Calculated properties

PET-OMat-S (machine-learned potential) run on In3Al2N4As (space group R3m) finished: mean atomic volume = 16.1 Å³/atom
DFT (PBEsol) run on Ti2PtAg (space group P4/mmm) finished: E_form = -0.42 eV atom⁻¹